r²SCAN with HSE06's shift predicts that amorphous AlBSiON (22.9 at.% Al, 17.2 at.% B, 4 at.% Si, 31.9 at.% O and 24.1 at.% N) (remark: a learned potential made the glass) has a computed band gap energy by the Tauc method of 4.867 eV and an optical constant n at 633 nm of 1.786. r²SCAN+rVV10 predicts that amorphous In50Hf30Ga20 oxide (remark: a learned potential made the glass) has an average BEC of Ga of 3.00 e, an average BEC of Hf of 4.77 e, an average BEC of In of 3.31 e and an average BEC of O of -2.24 e.